At the N12 level, the (0001) surface of Mg4Cu2Zn [R-3m] (14.1 Å film) shows a density of states within about 0.2 eV of the Fermi level of 0.355 states/eV per atom.
According to r2SCAN+D3(BJ), a 2D form of monoclinic HfSSe [C2/m] (3 layers) has an electron affinity of 5.1 eV.
At the HSE06 level, the Mn<sub>Ti</sub> defect in tetragonal GeNbTi [P4/nmm] (1 in 8) shows a density of states within about 0.4 eV of the Fermi level of 0.479 states/eV per atom.
At the GW (G₀W₀@PBEsol) level, a 2D form of rhombohedral HfPt<sub>2</sub>S<sub>6</sub> [R-3] (3 layers) shows a theoretical band gap of 2.3 eV.